First-principles data

Task: estimate the harmonic transition-state theory on rev-vdW-DF2 result for the reaction Ir(CH3C(O)CHC(CH2)O)(acac)2* → Ir(acac)2* + CH3C(O)CHC(CH2)O* on Si-terminated IrSi(011) (axes b < a < c) (acac: acetylacetonate) (remark: this method missed its lab check on barriers; the barrier may be too low, as DFT didn't follow the whole path; DFT didn't follow the whole path).
Answer: log10(k_f/s⁻¹) at 200 °C 0.9, log10(k_f/s⁻¹) at 300 °C 3.0, log10(k_f/s⁻¹) at 400 °C 4.4 and log10 of the reverse reaction rate per site in s⁻¹ at unit coverages and 300 °C -18.6

Q: What does PBEsol on HSE06 geometries give for a C-for-O substitution (C_O) in zinc oxide (ZnO) (charge 0, spin 1, about C1 symmetry, nucleus: Zn with 3 O at 1.96 to 2.01 Å and 1 C at 2.01 Å, 2.01 Å from the atom with the most spin)?
A: The ⁶⁷Zn quadrupolar coupling constant C_Q is 4.73 MHz and the N↑ − N↓ in the atom's Voronoi cell is 0.102 electrons.

Q: What does B3LYP-D4/C-PCM give for the intermediate in the aqueous cleavage of the Si-O bond of Si(OSi(OH)3)(OH)2-OSi(OH)3 (a cluster model of SiO2) by acid hydrolysis with H3O⁺ (3 further explicit waters, etchant at 1 mol/L, associative path; at this point: adduct)?
A: The distance between the central Si and the leaving O is 1.701 Å.

Task: estimate the binary-encounter-Bethe (BEB) theory on Hartree-Fock orbitals with an ωB97M-V threshold result for gaseous AsO2I (name: iododioxoarsenic) (remark: not checked against measurements).
Answer: peak value of the total electron ionisation cross-section Q_ion 9.62 Å² and incident electron energy at maximum ionization cross section 76 eV

Q: What does DD-PBE0 give for interstitial H in amorphous In-Ga-Zn oxide (In:Ga:Zn = 4:1:1) (174-atom sample no. 3, Fermi level at the conduction band minimum, against ½H2) (remark: a learned potential made the glass; not checked against measurements)?
A: The formation energy at the most stable site in charge state +1 is -0.83 eV, the minimum formation energy across sites in the -1 charge state, excluding non-hydride configurations at -1 is 0.29 eV and the lowest formation energy over all sites for a hydroxyl next to two trapped electrons at charge -1 is -0.04 eV.

Task: estimate the B2GP-PLYP-D3(BJ)//ωB97X-D3(BJ) result for gaseous Mo(EtCp) (name: (ethylcyclopentadienyl)molybdenum) (remark: not checked against measurements).
Answer: adiabatic ionization energy (AIE) including structural rearrangement of the cation 5.37 eV, vertical electron affinity 0.78 eV, electron affinity (adiabatic) 0.95 eV and anion vertical electron detachment energy (VEDE) 1.04 eV

Q: What does r²SCAN+rVV10 give for a 4-atom nickel nucleus on the clean AlN(101̄0) surface (lowest total energy among the structures sampled, no cluster-surface reaction) (remark: this method missed its lab check; the flat form isn't level)?
A: The cluster binding energy per atom vs. separated adatoms on the surface (positive = bound) is 0.74 eV, the detachment energy of one atom to an isolated adatom is 0.85 eV, the formation energy per atom with respect to bulk metal is 1.27 eV, the per-atom atomization energy of the supported cluster, to free atoms and the bare surface is 3.58 eV and the binding energy relative to separate adsorbed clusters of 2 and 2 atoms (positive if bound) is 0.52 eV.

Q: What does DFT (r2SCAN) give for C migration by the interstitial mechanism in Ni3Si (space group Pm-3m) (at the highest saddle for diffusion in three dimensions, C next to 4 Ni) (remark: rough, from a coarse k-mesh)?
A: The relaxation volume is 11.4 Å^3.